DFT (r2SCAN) predicts that amorphous Fe72Zr13P9Co6 (remark: a learned potential made the glass) has a harmonic heat capacity at 100 K of 0.235 J g⁻¹ K⁻¹, a harmonic heat capacity at 150 K of 0.314 J g⁻¹ K⁻¹, a harmonic heat capacity at 200 K of 0.355 J g⁻¹ K⁻¹, a harmonic heat capacity at 250 K of 0.378 J g⁻¹ K⁻¹, a harmonic heat capacity at 300 K of 0.391 J g⁻¹ K⁻¹ and a harmonic heat capacity at 400 K of 0.405 J g⁻¹ K⁻¹.